Formula, Symmetry, Method, Result
In3Tl4NaBr8, R-3m, HSE06, computed energy band gap 1.97 eV
SnMo3N, Pm-3m, r²SCAN, imaginary dielectric function ε2 (interband only) at 0.5 eV 105; imaginary dielectric function ε2 (interband only) at 0.75 eV 54; imaginary dielectric function ε2 (interband only) at 1 eV 40; imaginary dielectric function ε2 (interband only) at 1.25 eV 39; imaginary dielectric function ε2 (interband only) at 1.5 eV 47; imaginary dielectric function ε2 (interband only) at 2 eV 34